Computed values

Within r²SCAN, SrTiTa2S6 in P-31m is found to have a formation energy of -1.5 eV/atom.
Within rev-vdW-DF2, GaBr3Cl6 in R32 is found to have a formation energy of -0.5 eV/atom.
HgCdSiTe4 in I-4 was studied in r²SCAN+rVV10, where its formation energy equals -0.2 eV/atom.
Ni3Pd3Ge2Si in P-62m was studied in LDA, where its formation energy equals -0.6 eV/atom.
LiCaAlF6 (LiCAF) was studied in r²SCAN+rVV10, where its formation energy equals -3.9 eV/atom.
Within r²SCAN+rVV10, Sr7Tl6Br2 in I4/mmm is found to have a formation energy of -0.9 eV/atom.
YOsH3 in Cmcm was studied in PBEsol, where its formation energy equals -0.5 eV/atom.
SbCl3 in Pnma was studied in r²SCAN+D3, where its formation energy equals -1.1 eV/atom. Experimentally, it has a formation enthalpy of -91.3 kcal/mol (298 K).